Computed values

When a regular Si-Si bond near the interface of SiO2 on Si0.75Ge0.25(001) strained to Si (1.5 Å into the Si0.75Ge0.25 from interface 1, total charge 0, reaction: Si-Si + H2O → Si-OH + H-Si) is calculated with r2SCAN meta-GGA (remark: one path at one site in one model; a route with other bond changes is lower; HSE06 and r2SCAN have different tops; not checked against measurements), the ETS relative to neutral site + H₂O(g) is 3.07 eV.
When vacant O site near the junction of GeO₂ with the (001) surface of Ge (1.9 Å into the amorphous GeO2 from interface 1, total charge 0, reaction: Ge-Ge + H2O → Ge-OH + H-Ge) is calculated with HSE06 hybrid DFT (remark: one path at one site in one model; may include a change elsewhere in the stack; more than one step, with one saddle converged; not checked against measurements), the ETS relative to neutral site + H₂O(g) is 1.61 eV.
We ran r2SCAN+rVV10 on an O vacancy near the interface of amorphous SiO₂ on monolayer MoS₂ (4.5 Å into the amorphous SiO2 from interface 1, total charge 0, reaction: Si-Si + H2O → Si-OH + H-Si) (remark: one path at one site in one model; may include a change elsewhere in the stack; not checked against measurements) and found that its ETS relative to neutral site + H₂O(g) is 1.44 eV.
We ran RPBE on a regular Si-O bond near the HfO₂(100) (orthorhombic)/SiO₂ (amorphous) interface (0.6 Å into the amorphous SiO2 from interface 1, total charge 0, reaction: among the atoms of Si-O + H2O, a step that breaks Hf-O, Hf-O and O-H and forms Hf-O and O-H) (remark: one path at one site in one model; a more direct path may be much lower; not checked against measurements) and found that its ETS relative to neutral site + H₂O(g) is 1.56 eV.
When an unbroken Si-O bond near the HfSiO₄-on-Si(001) interface (0.1 Å into the Si from interface 1, the upper (001) face of Si against HfSiO4, total charge 0, reaction: among the atoms of Si-O + H2O, a step that breaks O-H and forms Si-O and O-H) is calculated with RPBE (remark: one path at one site in one model; a more direct path may be much lower; not checked against measurements), the ETS relative to neutral site + H₂O(g) is 2.33 eV.